{"compound": "Ge–Si bond cleavage in GeH(SiH₃)(OH)-SiH₃ (a cluster model of SiGe) by aqueous F⁻ in the presence of NH₄⁺", "system": "3 additional explicit water molecules, 1 M preassociated etchant, direct pathway without adduct formation", "method": "r2SCAN-D4/SMD//B3LYP-D4", "remark": "this method missed its lab check; no saddle was found, so a constrained structure stands in for it", "relative Gibbs free energy of TS1 (Ge-F bond making, Ge-Si bond breaking, 25 °C, separated reactants = 0) [kJ/mol]": 135.9}
{"compound": "attack of acetic acid on the Si-N bond of the silicon nitride model cluster SiF₃-N(SiH₃)₂ in aqueous solution, cleaving that bond", "system": "3 additional explicit H₂O, etchant at 1 mol L⁻¹, associative reaction path", "method": "ωB97M-V/SMD//B3LYP-D4", "remark": "this method missed its lab check; no saddle was found, so a constrained structure stands in for it", "G_rel of the 1st TS (forming Si–O bond, 25 °C, zero at separated reactants) [kJ/mol]": 30.7}
{"compound": "aqueous reaction in which H₂O₂ combined with NH₃ oxidizes the silicon–silicon bond of Si(SiH₃)₂F-SiH₃ (a molecular model of silicon)", "system": "stepwise oxidation mechanism, with 3 additional explicit waters, etchant as a preformed complex at 1 M", "method": "ωB97M-V/SMD//B3LYP-D4", "remark": "this method missed its lab check; in ωB97M-V/SMD it lies below a neighboring minimum, so is no barrier from that side", "ΔG at 25 °C from the separated reactants to the first transition state (Si–O bond formation with hydrogen transfer) [kJ/mol]": 22.2}
{"compound": "oxidation of Si(SiH₃)F₂-H at its Si-H bond by CH3C(O)OOH with added HF in aqueous solution (cluster model of Si)", "system": "stepwise oxidation mechanism, with 3 additional explicit waters, etchant as a preformed complex at 1 M", "method": "r2SCAN-D4/SMD//B3LYP-D4", "remark": "this method missed its lab check; in ωB97M-V/SMD it lies below a neighboring minimum, so is no barrier from that side", "relative Gibbs free energy of TS1 (Si-O bond forming and 3 H transfers, 25 °C, separated reactants set to zero) [kJ/mol]": 24.0}
{"compound": "the aqueous cleavage of the Si-O bond of Si(OSiH3)3-OSiH3 (a cluster model of SiO2) by H3PO4", "system": "3 further explicit waters, etchant at 1 mol/L, associative path", "method": "ωB97M-V/C-PCM//B3LYP-D4", "remark": "this method missed its lab check", "G_rel of the 1st TS (forming Si–O bond, 25 °C, zero at separated reactants) [kJ/mol]": 62.2, "G_rel of the 1st intermediate (adduct, T = 25 °C, referenced to separated reactants) [kJ/mol]": 52.0}
{"compound": "HF-induced splitting of Zr(OH)₂F-OZr(OH)₃ (ZrO₂ model cluster) at its Zr–O bond under aqueous conditions", "system": "3 additional explicit water molecules, 1 M etchant, pathway in which the metal first binds the incoming group", "method": "LC-ωPBE-D3(BJ)/SMD//B3LYP-D4", "remark": "this method missed its lab check; includes the metal's uptake of water; the metal may hold too few waters; forms with a further bridge, which can be much lower, were left out", "G_rel of the 1st TS (forming Zr–F bond, 25 °C, zero at separated reactants) [kJ/mol]": -54.1, "G_rel of the 1st intermediate (intact bond, new metal-bound group other than H2O, T = 25 °C, referenced to separated reactants) [kJ/mol]": -122.9, "ΔG(TS2, 2 H transfers) vs. separated reactants at 25 °C [kJ/mol]": -72.0, "relative Gibbs energy ΔG of INT2 (bond uncleaved, incoming non-water group bound to the metal, 25 °C, separated reactants as zero) [kJ/mol]": -130.3, "ΔG(separated reactants → Zr-O cleavage TS3) at 25 °C [kJ/mol]": -80.7}
{"compound": "the aqueous cleavage of the Hf-O bond of HfF3-OHf(OH)3 (a cluster model of HfO2) by H3PO4", "system": "3 further explicit waters, etchant at 1 mol/L, a path on which the metal first binds the new group", "method": "LC-ωPBE-D3(BJ)/SMD//B3LYP-D4", "remark": "this method missed its lab check; in ωB97M-V/SMD it lies below a neighboring minimum, so is no barrier from that side; includes the metal's uptake of water; the metal may hold too few waters; forms with a further bridge, which can be much lower, were left out", "G_rel of the 1st TS (forming Hf–O bond, 25 °C, zero at separated reactants) [kJ/mol]": -109.4}
{"compound": "HF-induced splitting of Ga(OH)₂(H₂O)-NHGa(OH)₂(H₂O) (GaN model cluster) at its Ga–N bond under aqueous conditions", "system": "3 additional explicit water molecules, 1 M etchant, pathway in which the metal first binds the incoming group", "method": "r2SCAN-D4/SMD//B3LYP-D4", "remark": "this method missed its lab check; includes the metal's uptake of water; the metal may hold too few waters; forms with a further bridge, which can be much lower, were left out", "G_rel of the 1st TS (forming Ga–F bond, 25 °C, zero at separated reactants) [kJ/mol]": -11.2}